Simulation summary

PET-MAD-S 1.6 (machine-learned potential) gives the point defect Na_Pb (next to 1 S and 5 Te) in Pb₆STe₅ [P-1] (site fraction 1/12) an energy of substitution of -1.21 eV.

LDA predicts that AgCdHgAlTe₄ [I-4] has a shear sound speed (polycrystalline) of 1.571 km/s and a Debye temperature Θ_D from the average sound velocity of 166.9 K.